DFT results

Crystal  Space group  Method  Calculated width of the largest electronic gap close to EF [eV]  Calculated gap between the highest occupied and lowest unoccupied levels [eV]
Ba2BiNSr  P2/m  B3LYP  0.771  0.771